First-principles data

Crystal; Symmetry; Case; Functional; Surface energy [J/m2]
silver gallium ditelluride (AgGaTe2); I-42d; (001) slab, terminated by half a plane of Te over AgGa; r2SCAN+rVV10; 0.62
intermetallic CeCoGa (001); C2/m; terminated by Ce over CoGa; r2SCAN; 1.20
W2O13P3 (01-1); P-1; terminated by O over O (out of 3 O), WOP, O, 2 O (out of 3 O) and O; r2SCAN+U; 0.58
intermetallic Ti8PdZn3 (100); P4/mmm; terminated by half a plane of Ti4Zn2 over Ti4PdZn; r2SCAN; 2.19
BaPdGe3; I4mm; (100) surface, ending in BaPdGe3 over BaPdGe3; r2SCAN; 0.74
Ag2P2O7 (110); C2/m; terminated by 2 O over Ag; r2SCAN; 0.50
intermetallic Er4Pt9Al24 (010); P-1; terminated by Al over PtAl; r2SCAN; 1.82
Sn4P3; R-3m; (10-11) surface, ending in P over Sn, Sn, P and Sn; r2SCAN; 0.49
millerite (nickel sulphide); R3m; (11-20) slab, terminated by S over Ni; r2SCAN; 0.69
MnBaP2O7 (010); P-1; terminated by 2 O over Mn; r2SCAN+U; 0.31
zirconium aluminum oxide (Zr3Al2O); P4_132; (110) slab, terminated by half a plane of Zr2O2 over Zr; r2SCAN; 2.07
Bi2O6Se (011); Ccce; terminated by O over Bi; r2SCAN; 0.26